First-principles data

Task: estimate the r2SCAN meta-GGA result for substitutional P on the Al sublattice at the L12 Al3Sc Σ11[1-10](113) STGB (solute swapped for an Al atom 2.6 Å from the plane of the boundary, one per 1.11 nm² of boundary area) (remark: not checked against measurements).
Answer: segregation energy from a substitutional site in bulk Al3Sc (negative if bound) -0.47 eV